## Cs₃RbCa₂F₉ [No. 164]
DFT-r2SCAN results
ρ × λ (worst axis): 99.9 ×10⁻¹⁶ Ω m²
current spin polarisation P: -100 %

## Fe₃ZnAl₄ [No. 123]
DFT-r2SCAN results
bare plasma frequency ω_pl: 3.43 eV
v_F,rms: 3.64 ×10⁵ m/s
figure of merit ρ_0λ: 16.5 ×10⁻¹⁶ Ω m²
smallest principal plasma frequency: 3.42 eV
largest principal plasma frequency: 3.43 eV
ρ × λ (best axis): 15.9 ×10⁻¹⁶ Ω m²